Computed values

Task: estimate the HSE06 hybrid DFT result for the sulfur–lithium complex (S_O–Li_i) in low quartz (silica) (net spin 0 μB at charge +1 and 1 μB at charge 0) (remark: a lower electronic state was found; one charge is never the lowest (negative U); the pair isn't bound at some charges; one vibration describes it poorly; such values missed their lab check).
Answer: Huang–Rhys factor on the q = +1 potential energy surface, starting from the q = 0 structure 92, energy of the effective phonon mode at charge +1, 1D configuration coordinate for the +1/0 transition 49 meV, energy of the effective phonon mode at charge 0, 1D configuration coordinate for the +1/0 transition 35 meV and emission FWHM at 0 K for hole capture in charge state 0 0.60 eV